Calculated properties

## amorphous SiO2 with 4.1 OH per nm², band of the Si-O stretch of OH bonded to Si (mixed with the bend of OH bonded to Si; the higher in wavenumber of 2 such; one mode per cell) at the reacting site before the step O-H* + O-SiH3* → (O)2SiH2* + H2 (earlier: SiH3(NiPr2) binds at O-H and loses NiPr2 as HNiPr2), 1.5 nm² cell
DFT (PBEsol) results
remark: not checked against measurements; one small patch, and a learned potential made the glass; rough, from few k-points
IR band intensity per simulation cell (sum over both field directions parallel to the surface): 61 km/mol

## otherwise H-covered Si(111), band of the bend of SiH bonded to three Si (4 modes per cell) at the reacting site before the step SiH2Cl2(g) → SiHCl2* + H* (at two neighbouring top atoms (bare Si and bare Si)), 1.2 nm² cell
rev-vdW-DF2 results
remark: not checked against measurements
IR band intensity per simulation cell (electric field along the surface normal): 0.0 km/mol